{"formula": "monoclinic Berthollet's salt", "xc": "DD-r2SCANH", "energy by which the lowest direct gap exceeds the band gap with the DD-r2SCANH functional [eV]": 0.00}